First-principles data

We ran HSE06 hybrid DFT on Rb2AgAsCl6 (space group Fm-3m) and found that its calculated bandgap energy is 2.0 eV. We ran DD-r2SCANH with spin-orbit coupling on As1 H1 Hg1 O5 Zn1 (space group Pnma, No. 62) and found that its calculated bandgap energy is 4.3 eV. When Mo2 Sn1 V4 Zn1 (space group Pmmm, No. 47) is calculated with r2SCAN meta-GGA, the calculated bandgap energy is 0.0 eV. When Ge1 Se4 Sn2 Sr1 (space group Cmmm, No. 65) is calculated with HSE06 hybrid DFT, the calculated bandgap energy is 0.0 eV. When As1 Mo1 Te1 (space group R-3m, No. 166) is calculated with HSE06 hybrid DFT, the calculated bandgap energy is 1.0 eV. We ran HSE06 hybrid DFT on As1 P1 S3 (space group P1, No. 1) and found that its calculated bandgap energy is 2.3 eV. When Li3LaO3 (space group P21/m) is calculated with r2SCAN meta-GGA, the calculated bandgap energy is 4.0 eV. When Li1 Lu1 Sn2 (space group Cmcm, No. 63) is calculated with r2SCAN meta-GGA, the calculated bandgap energy is 0.0 eV. We ran HSE06 hybrid DFT on LiBeSb (space group F-43m) and found that its calculated bandgap energy is 1.3 eV. We ran r2SCAN+rVV10 on Ca1 I1 S2 Sb1 (space group C2/m, No. 12) and found that its calculated bandgap energy is 1.4 eV. We ran r2SCAN meta-GGA on I6 La1 Li1 Sr1 (space group P-31c, No. 163) and found that its calculated bandgap energy is 3.4 eV. We ran r2SCAN meta-GGA on As1 O1 S2 Sb1 (space group P21/c, No. 14) and found that its calculated bandgap energy is 1.6 eV. We ran DD-RSH-CAM with spin-orbit coupling on Cl2 In1 Tl1 (space group Fm-3m, No. 225) and found that its calculated bandgap energy is 2.3 eV. When rhombohedral tungsten disulphide is calculated with HSE06 hybrid DFT, the calculated bandgap energy is 1.6 eV. Experiment gives it an optical gap of 2.07 eV (3R). We ran r2SCAN meta-GGA on Ta1 Tc1 W2 (space group F-43m, No. 216) and found that its calculated bandgap energy is 0.0 eV. We ran r2SCAN meta-GGA on Hf6 Pb1 Sn1 (space group Pm-3, No. 200) and found that its calculated bandgap energy is 0.0 eV. When K2In3 (space group I4/mmm) is calculated with HSE06 hybrid DFT, the calculated bandgap energy is 0.5 eV. We ran HSE06 hybrid DFT on Na2SnCl4 (space group Cmmm) and found that its calculated bandgap energy is 3.8 eV. We ran r2SCAN meta-GGA on Ag1 S2 Y1 (space group I41md, No. 109) and found that its calculated bandgap energy is 1.3 eV. When Bi1 Th2 (space group I4/mcm, No. 140) is calculated with r2SCAN meta-GGA, the calculated bandgap energy is 0.0 eV. When O2 Tl3 Y2 (space group I4/mmm, No. 139) is calculated with r2SCAN+rVV10, the calculated bandgap energy is 0.0 eV. We ran r2SCAN meta-GGA on KNaSn2Br6 (space group R3) and found that its calculated bandgap energy is 2.8 eV. When Fr2 H4 Mg1 (space group C2/m, No. 12) is calculated with r2SCAN+rVV10, the calculated bandgap energy is 3.8 eV. When orthorhombic barium dibromide (space group Pnma, No. 62) is calculated with HSE06 hybrid DFT, the calculated bandgap energy is 5.3 eV. We ran r2SCAN meta-GGA on Li3MgTaO5 (space group Cm) and found that its calculated bandgap energy is 4.3 eV. When Cu1 Fe3 N1 (space group Pm-3m, No. 221) is calculated with r2SCAN meta-GGA, the calculated bandgap energy is 0.0 eV. When Ag2 Li1 Na1 Te2 (space group Pmn21, No. 31) is calculated with HSE06 hybrid DFT, the calculated bandgap energy is 1.2 eV. We ran an optimally tuned hybrid with spin-orbit coupling on Br4 Hg1 Lu2 O2 (space group C2/m, No. 12) and found that its calculated bandgap energy is 4.9 eV. We ran HSE06 hybrid DFT on Ba1 Bi2 O4 (space group C2/m, No. 12) and found that its calculated bandgap energy is 3.8 eV. When Li1 Ni4 O5 (space group I4/m, No. 87) is calculated with r2SCAN meta-GGA, the calculated bandgap energy is 0.0 eV. We ran GW (G0W0@r2SCAN) on K1 Nb1 S2 (space group P63/mmc, No. 194) (start: r²SCAN) and found that its calculated bandgap energy is 1.4 eV. When lithium hexachloroniobate (LiNbCl6) (space group R-3, No. 148) (start: r²SCAN) is calculated with GW (G0W0@r2SCAN), the calculated bandgap energy is 4.0 eV.